Computed values

formula, space group, functional, splitting of the top two valence bands [eV]
NaPO2F2, No. 2, r2SCAN, 0.10
Tl2SrMgF6, No. 12, r2SCAN, 0.01
tetragonal CsPb2Br5, I4/mcm, r2SCAN+rVV10, 0.00
C12H11Cl2HgNO3, No. 2, r2SCAN+rVV10, 0.09
AgNpTiO6, No. 163, r2SCAN, 0.00
PtP4F12, No. 217, r2SCAN+rVV10, 0.00
Ho2HgO4, No. 12, r2SCAN, 0.03
K5Se3, No. 87, r2SCAN+rVV10, 0.00
CdZnTe2, No. 122, r2SCAN+rVV10, 0.00
FrNdCdSe3, No. 63, r2SCAN+rVV10, 0.00
SnF3, No. 225, r2SCAN, 2.77
Zr2Pt2GaSb, No. 122, r2SCAN, 0.00
Li3PaBr8, No. 166, r2SCAN+rVV10, 0.01
C5H18B9N, No. 2, r2SCAN+rVV10, 0.00
MoO3, No. 173, r2SCAN, 0.12
Rb6HCl2F3, No. 12, r2SCAN+rVV10, 2.15
CsRbMgF4, No. 107, r2SCAN, 0.00
In2Sn3S7, No. 11, r2SCAN, 0.24
RbClF4, No. 15, r2SCAN, 0.00
Cs5AuBr4, I4/mmm, r2SCAN+rVV10, 1.06
C8H6ClNO3, P43, r2SCAN+rVV10, 0.00
YAuSnTe3, No. 11, r2SCAN+rVV10, 0.18
Zn2InPN4, No. 31, r2SCAN, 0.33
CaHf15O31, P1, r2SCAN, 0.03
Sr3B2N4, No. 71, r2SCAN, 0.73
PKU-5 (Al4B6O15), -, r2SCAN, 0.31
C10H4Ba2O9, No. 15, r2SCAN+rVV10, 0.09
ilmenite-type NaMgCl3, -, r2SCAN, 0.00
LiNbO3, No. 12, r2SCAN, 0.16
Cs2BeTiS4, Fddd, r2SCAN+rVV10, 0.00
Ba6Zn6HfS14, No. 140, r2SCAN, 0.00
C4H4O4Br2, No. 15, r2SCAN+rVV10, 0.00